Simulation summary

* Li2PbSiSe4 in Cm: r2SCAN + SOC valence-band spin-splitting energy 0.00 meV, valence-band spin-splitting strength α$_v$ 0.12 eV Å, spin splitting of the conduction band 740 meV
* Y2Cu3Ga in Imm2: r²SCAN yttrium 4d density of states at the Fermi energy per eV per yttrium atom 1.10, copper 3d density of states at the Fermi energy per eV per copper atom 0.13, gallium 4s density of states at the Fermi energy per eV per gallium atom 0.032, gallium 4p density of states at the Fermi energy per eV per gallium atom 0.84
* C$_3$H$_9$Br$_2$N in P2$_1$/c, no. 14: r2SCAN+rVV10 2p orbital population per C atom (occupied states) 3.0, normalized first moment of the occupied C 2p projected density of states about the VBM -5.13 eV, 1s orbital population per H atom (occupied states) 0.6, normalized first moment of the occupied H 1s projected density of states about the VBM -5.33 eV, 2p orbital population per N atom (occupied states) 3.4, normalized first moment of the occupied N 2p projected density of states about the VBM -7.19 eV
* CrMn$_5$ in Cmmm, no. 65: r²SCAN mean atomic volume 14.7 Å3/atom